DFT results

Q: What does PBE0-D3(BJ)//ωB97X-D3(BJ) give for the gas-phase dissociative electron attachment e⁻ + SiHMeCl → SiHCl⁻ + CH3 (remark: not checked against measurements)?
A: The minimum energy thermochemically required for the reaction at 0 K is 1.32 eV.

Task: estimate the r²SCAN on HSE06 geometries result for In-site Na (NaIn) in bixbyite In2O3 (Ia-3, no. 206) (charge -1, spin 1/2, on the In site with 6 O at a mean 2.18 Å, about C1 symmetry, nucleus: In with 6 O at 2.12 to 2.22 Å, 2.16 Å from the atom with the most spin) (remark: this charge is never the stable one).
Answer: e²Qq/h of ¹¹⁵In -90.9 MHz and atomic spin population (Voronoi partitioning) -0.008 electrons

Q: What does RPBE give for Ta-site Ni (NiTa) in TaSi2 (P6222, no. 180) (remark: not checked against measurements)?
A: The formation energy above that of the most favorable Ni site, at the Ta-rich extreme where the formation energy of a native defect falls to zero is 3.61 eV, the formation energy above that of the most favorable Ni site, at the Si-rich extreme where the formation energy of a native defect falls to zero is 0.00 eV and the formation energy relative to the most stable Ni site, at the midpoint of the chemical potential range is 0.79 eV.

Q: What does r²SCAN+rVV10 give for one Sn atom on free-standing graphene with a divacancy whose 4 rim atoms are alternately substituted by N and O (at the transition state for passing through)?
A: The magnitude of z relative to the sheet midplane is 0.21 Å, the net atomic charge of Sn from Bader analysis is 1.89 e, the Hirshfeld spin population of Sn, N↑ − N↓ is 0.00 Bohr magnetons, the spin moment of the whole cell (N↑ − N↓) is 0 Bohr magnetons, the shortest Sn-N distance is 2.02 Å and the shortest Sn-O distance is 2.06 Å.

Task: estimate the HSE06 on r²SCAN+rVV10 geometries result for a nonpolar o-phase (Pbcn) Hf0.5Zr0.5O2 (011) film with 3 layers of metal ions and vacuum on both sides (indexed on a 4.9 × 5.7 × 5.2 Å cell, Hf and Zr in alternate planes, bare) (remark: not checked against measurements; it may have no barrier to the lower form; only metastable).
Answer: specific surface energy (mean of both faces) 1.73 J/m2, energy above the bulk monoclinic (P21/c) polymorph 1457.0 meV per cation and magnitude of the vacuum-level step across the film 0.45 eV

Q: What does rev-vdW-DF2 give for the elementary step cyclo[C(CH(CH3)2)CH(O)CHC(CH2)CHCH]* -> cyclo[C(C(CH3)2)CH(O)CHC(CH2)CHCH]* + H* on the Ru(0001) surface?
A: The carbon-hydrogen distance in the activated complex (bond being broken) is 1.72 Å, the imaginary frequency of the transition state (magnitude, rigid slab) is 876 cm⁻¹, the net atomic Bader charges summed over the adsorbate in the transition state is -1.00 e and the zero-point energy correction to the forward activation energy is -0.15 eV.

Task: estimate the DFT (r2SCAN) result for Ti at the coincidence interface of Cu(111) with Ta-terminated WC-type TaN(0001) (most stable interstitial site, one solute atom per 0.66 nm², matched at 4:3 surface cells, rotated by 30°, TaN strained by -0.6% and -0.6%) (remark: not checked against measurements; an idealized interface, with no sites tried inside the TaN).
Answer: segregation energy relative to a substitutional site in bulk Cu (negative = favorable segregation) 1.02 eV

Task: estimate the transition-state theory on rev-vdW-DF2//r²SCAN+rVV10 result for the reaction SiH(NMe2)3 → Si(NMe2)3* + H* (SiH(NMe2)3 = tris(dimethylamino)silane) at a full inhibitor layer of (dimethylamino)trimethylsilane (bound by SiMe3(NMe2) → SiC5H14N* + ½ H2; 2.0 per nm²), less one molecule per cell, on bare W(110) surface (1.48 nm² cell, gas at 10 Pa) (remark: not checked against measurements; from a constrained structure, not a true saddle; with estimated vibrations).
Answer: log10 of the net rate per site in s⁻¹ at 150 °C, ignoring competing reactions 4.3, log10 of the net rate per site in s⁻¹ at 250 °C, ignoring competing reactions 4.3 and log10 of the net rate per site in s⁻¹ at 350 °C, ignoring competing reactions 4.2

Task: estimate the ωB97M-V//r²SCAN+rVV10 result for the reaction [CHO2]* + Ru(tmm)(CO)3 → [CHO2]Ru(tmm)(CO)2* + CO (Ru(tmm)(CO)3 = tricarbonyl(trimethylenemethane)ruthenium) at a full inhibitor layer of HCOOH (bound by HCOOH + OH* → CHO2* + H2O; 4.1 per nm²), less one molecule per cell, on OH-terminated amorphous SiO2 (4.1 OH nm⁻²) (1.45 nm² cell) (remark: not checked against measurements; an unconfirmed saddle; one patch of a glass that a learned potential made; the slab has a lower form).
Answer: E_TS − E(separated reactants) 1.02 eV and activation energy from the adsorbed state 1.65 eV

Task: estimate the scalar-relativistic CCSD(T) result for the isolated neutral Cu–Xe diatomic system (lowest electronic state found, head-on collision, by centre-of-mass energy) (remark: not checked against measurements).
Answer: minimum interatomic separation R_min in a collision at 1 eV 2.144 Å, minimum interatomic separation R_min in a collision at 3 eV 1.909 Å, minimum interatomic separation R_min in a collision at 10 eV 1.641 Å, minimum interatomic separation R_min in a collision at 30 eV 1.385 Å and minimum interatomic separation R_min in a collision at 100 eV 1.108 Å

Q: What does transition-state theory with Eckart tunneling on CCSD(T)//ωB97X-D3(BJ) give for the gas-phase addition MoOCl4 + N2H4 → Mo(NH2NH)(OH)Cl4 (remark: not checked against measurements; may be far slower at low pressure; its basis overbinds saddles with such heavy atoms, so the barrier is probably too low)?
A: The log10 k at 100 °C (high-pressure limit, k in cm³ molecule⁻¹ s⁻¹) is -20.2, the log10 k at 200 °C (high-pressure limit, k in cm³ molecule⁻¹ s⁻¹) is -19.3, the log10 k at 300 °C (high-pressure limit, k in cm³ molecule⁻¹ s⁻¹) is -18.6 and the log10 k at 400 °C (high-pressure limit, k in cm³ molecule⁻¹ s⁻¹) is -18.0.

Task: estimate the DFT (r2SCAN) result for GaN (P63mc, no. 186) (wurtzite structure, in uniaxial strain normal to (11-20), lateral lattice held).
Answer: normal stress σ along the in-plane [0001] direction at the highest point of the stress-strain curve (σ > 0 in tension) 10.9 GPa, in-plane normal stress σ ⊥ [0001] at σ_max (+ for tension) 14.6 GPa, shortest interatomic distance d(Ga–N) at the highest stress for pairs that were neighbours before straining 1.97 Å and largest separation of initially neighbouring gallium and nitrogen atoms at the highest stress reached 2.25 Å